Ca2Al7 in R-3m, (01-15) surface by r²SCAN → E_surf 0.92 J/m2
SnTiSe3 (100) in No. 62 by r2SCAN+rVV10 → E_surf 0.33 J/m2
Pd2MgLa2 (301) in No. 127 by r²SCAN → E_surf 0.98 J/m2
SnCa15Ge16O48 (22-1) in No. 8 by r²SCAN → E_surf 1.26 J/m2
Au3GaN20O56 (11-1) in No. 2 by r2SCAN+rVV10 → E_surf 0.26 J/m2
Cu2Pt3Ba (21-32) in No. 191 by r²SCAN → E_surf 1.47 J/m2
CoFeSi (013) in No. 62 by r²SCAN → E_surf 1.84 J/m2
PdMoTi2 (103) in No. 123 by r2SCAN+rVV10 → E_surf 2.56 J/m2
Heusler Ga2RhLi (111) by r²SCAN → E_surf 0.96 J/m2
MoCu2O5 (10-1) in No. 12 by r²SCAN → E_surf 0.27 J/m2
AgPS (130) in No. 82 by r2SCAN+rVV10 → E_surf 0.28 J/m2
Ag2BaGeTe4 (100) in No. 121 by r²SCAN → E_surf 0.23 J/m2
CaGa2Se4 in Fddd, (011) surface by r²SCAN → E_surf 0.39 J/m2
CdMg3Se4 (210) in No. 215 by r2SCAN+rVV10 → E_surf 0.83 J/m2
VTa9O25 (100) in No. 82 by r²SCAN → E_surf 1.16 J/m2
CuGePS in R3m, (01-18) surface by r²SCAN → E_surf 0.71 J/m2
Hf3Ta2Ge3 in P63/mcm, (10-10) surface by r²SCAN → E_surf 1.99 J/m2
Na2BaGeO4 in P213, (110) surface by r²SCAN (remark: perhaps lowered by a distortion) → E_surf 0.48 J/m2
LiRh3 in Imm2, (031) surface by r²SCAN → E_surf 2.17 J/m2
NbHfN3 (100) in No. 62 by r²SCAN → E_surf 1.22 J/m2
Co3Zr7 (10-12) in No. 186, no spin by r²SCAN → E_surf 1.85 J/m2
Ni3Fe4 (02-1) in No. 2 by r²SCAN → E_surf 2.30 J/m2
RbCd4As3 in R-3m, (10-14) surface by r²SCAN → E_surf 0.32 J/m2
Mo8SnZr3O32 (100) in No. 5 by r²SCAN → E_surf 0.55 J/m2